First-principles data

low-density amorphous InGaZnO4 (5.24 g/cm³), O atom (bonded to 1 In, 2 Ga and 1 Zn; 2.55 Å from the defect) at interstitial H (charge -1; as H on metal; nearest metals Zn at 1.6 Å, Zn at 1.7 Å, Ga at 2.7 Å, Zn at 3.1 Å and In at 3.1 Å)
functional: LAK on r2SCAN geometries
remark: such values missed their lab check; a learned potential made the glass; usually not the lowest form at this charge
C_Q (e²qQ/h) of ¹⁷O: -3.01 MHz